Computed values

In6 O12 Te1 (space group #148) / hybrid DFT (HSE06) / calculated least direct gap 2.87 eV
Cu2 S1 Se3 Si1 Zn1 (space group #8) / HSE06+D3 / formation energy -0.55 eV/atom
antiperovskite Ni3CdC (space group #221), (100) facet, non-spin-polarized / DFT (r2SCAN) / surface energy 1.58 J/m2
Ba2 La3 Si7 (space group #189) / DFT (r2SCAN) / bulk modulus 59 GPa
Al1 Ga3 N4 (space group #6), Na_Al defect / r2SCAN, against HSE06's band edges / defect's deepest level, from the nearer band edge 1.65 eV
LiAlTe2 (space group I-42d) / DFT (r2SCAN) / density 3.98 g/cm³ / energy above competing phases -57 meV/atom / cohesive energy 3.28 eV/atom
MnGe2Se4 (space group Pnma) / DFT (r2SCAN) / bulk modulus 30 GPa
Au3 La3 Sb4 (space group #220), neutral V_Au defect, Au-rich / r2SCAN+rVV10 / formation energy 1.04 eV
Na1 O1 Rb1 (space group #129) / r2SCAN+rVV10 / volume 17.4 Å³/atom
Sc4P3Se (space group Cmmm), (010) surface / RPBE (remark: on the Sc2PSe side of (010), next to P and Sc) / energy of N2's fragments side by side in RPBE 1.31 eV
Ge1 Ni15 Zn4 (space group #123) / DFT (r2SCAN) / largest atomic moment 0.54 μB / magnetisation 0.34 T / size of the spin polarisation at Fermi level 59 % / lead of parallel spins over the best other order 12 meV per magnetic atom
Ba1 O3 (space group #41), (100) facet / DFT (r2SCAN) / surface energy 0.44 J/m2